DFT results

## CoNiB₂(100) surface in Pmn2₁, t_film = 5.9 Å
DFT (PBEsol) results
work function Φ: 5.34 eV

## SnGe₂N₄(010) surface in P2₁/m, t_film = 8.1 Å
PBE+D3 results
EA: 5.71 eV

## Ba₃P₄ in Cc, neutral Ba interstitial, 28 atoms/cell
DFT (r2SCAN) results
theoretical largest energy gap near the Fermi level: 0.497 eV
theoretical gap between the highest occupied and lowest unoccupied levels: 0.497 eV

## In3As2Sb in P3m1, neutral In-on-As antisite (site 1 of 2), 24-atom cell, from the pure elements
PET-OMat-S (machine-learned potential) results
defect formation enthalpy ΔHf: 1.58 eV